Calculated properties

Sc3Te4 [C2/m] by HSE12 => density of states within about 0.2 eV of the Fermi energy 0.348 states/eV per atom
Cu3Ni2Ru2(11-20) surface [R3m], 5.1 Å thick by DFT-PBEsol => nearest-neighbor distance averaged over all atoms 2.421 Å, height difference between the highest and lowest nuclei in the film 3.647 Å, closest atom–atom distance 2.393 Å
Ag2Se(0 1 0) surface [Pnma], 9.6 Å thick by r2SCAN+D3(BJ)-ATM => ionization potential (IP) 5.6 eV
Al3GaN3As [P3m1] by v2-sregTM => density of states within about 0.2 eV of the Fermi energy 0.114 states/eV per atom